DFT results

Compound, Space group, Case, Functional, Remark, Result
Al3Cu, #166, "(11-20)-oriented surface, thickness t = 7.0 Å", optB86b-vdW, doubtful: it includes the strain energy of another functional's geometry, γ_surf 1.17 J/m2
Cd6Se5Te, Pm, "Ga substituting for Cd (site 5 of 6), 1 in 12", HSE06, -, computed widest gap in the density of states around E_F 0.739 eV; computed energy of the lowest unoccupied state relative to the highest occupied state 0.000 eV
Ti3C2N, C2/m, "Zr substituting for Ti (site 2 of 2), 1 in 15", GGA-PBEsol, -, substitutional energy 0.57 eV
CuAuSeS3, #11, -, GGA-PBEsol, -, polycrystalline shear wave velocity 2.102 km s⁻¹; elastic Debye temperature θ_D 258.2 K
SnIn2Au2Pd3, #160, "Pt incorporated on the Pd sublattice (next to 4 Au, 4 In and 3 Pd), Pt doping level: 8.33%", r²SCAN, "doubtful: differences from other cells or methods may come from unequal k-meshes, smearings or other settings", lattice constant c 27.33 angstrom; relative change in volume per atom 0.183 %
Ti3V2CN4, I4mm, "neutral V vacancy (next to 6 N), 50-atom cell", LDA, -, DOS within ~0.4 eV of E_F 0.472 states/eV per atom
K2Li2PbO4, C2/m, "neutral Li vacancy, 27-atom cell", AM05, -, M_tot per cell 1 Bohr magnetons; maximum local spin moment 0.529 Bohr magnetons
SrCaY4O8, Amm2, -, mBJ, -, electron effective mass 0.87 mₑ
ZnCuMg4, #97, -, r²SCAN+D3(BJ), doubtful, DOS within ~0.2 eV of E_F 0.289 states/eV per atom
GaInBa2O5, #46, "Zn incorporated on the Ga sublattice, 1 out of 4", WC, "doubtful: the moment doesn't fit the electron count, so bands are partly filled on this k-mesh", M_tot per cell 0.778 Bohr magnetons; maximum local spin moment 0.148 Bohr magnetons
PtSn2S6, #12, "2D sheet, 1L nanosheet", optB88-vdW, -, E_vac − E_VBM 6.41 eV
ε-InSe, #187, -, r²SCAN+D3(BJ), -, volume per atom 29.6 Å3/atom